DFT results

amorphous phase of La$_2$Hf$_2$O$_7$, reaction Hf-O + H2 → Hf-H + H-O of one molecule with one Hf-O bond, at one 2.15 Å bond picked for a low transition state and for a low product, with the attacked Hf bonded to 6 O, and the leaving O to 2 Hf and 2 La at angles of 90°, 123° and 126° to the bond, before the molecule comes
functional: r2SCAN+rVV10
remark: a learned potential made the glass
Bader atomic charge Q of the attacked hafnium centre: 2.58 e
Bader charge on the leaving O atom: -1.37 e